First-principles data

Task: estimate the the Bethe-Salpeter equation (on r2SCAN's bands, from G0W0's gap) result for Na4MgHgF8 (P2/m) (gap: G0W0).
Answer: calculated photon energy of the first bright exciton (counted from G0W0's gap) 5.35 eV

Task: estimate the the Bethe-Salpeter equation (on r2SCAN's bands, from G0W0's gap) result for OsSrO5 (P21/c) (gap: G0W0).
Answer: calculated photon energy of the first bright exciton (counted from G0W0's gap) 2.56 eV